Calculated properties

With derived from Berry phases for the Born charges (r²SCAN+U), we obtain for rhombohedral WMn$_3$O$_6$ (#148) a largest principal value of Z*(W) of 8.49 e.